Computed values

compound	case	theory	average bond length for the stretching mode [Å]	longitudinal interatomic force constant (Cartesian IFC) of the bond [eV/Å²]	relative weight of the specified vibration in the band [%]
alpha-cristobalite SiO2 (101) surface carrying 4.9 × 10¹⁴ single silanols/cm²	band of the Si-O stretch of OH bonded to Hf and Si (mixed with the torsion of OH bonded to Si; 2 modes per cell) at the reacting site before the step Hf-O-H* + Hf(NMe2)4 → Hf-O-Hf(NMe2)3* + HNMe2 (earlier: HfCl4 binds at O-H and loses Cl as HCl, then H2O replaces the grafted group's Cl with OH, releasing HCl (three times)), cell area 1.6 nm²	r2SCAN+rVV10	1.668	19.9	48